- amorphous InGaZnO4 (cooled at 3 K/ps), Ga atom (neighbours O at 1.87, 1.89, 1.93 and 2.01 Å; H at 1.71 Å; nearest metal Zn at 2.75 Å; 1.71 Å from the defect) at an O vacancy holding one H (charge +1; as H on metal; the missing O was bonded to 1 In, 1 Ga and 2 Zn; nearest metals Zn at 1.7 Å, Zn at 1.8 Å, Ga at 2.1 Å, In at 3.0 Å and Zn at 3.2 Å): LAK on r2SCAN geometries (remark: such values missed their lab check; a learned potential made the glass; includes a lasting rearrangement of the glass) ⁷¹Ga C_Q 17.0 MHz, electric-field-gradient (EFG) asymmetry η 0.29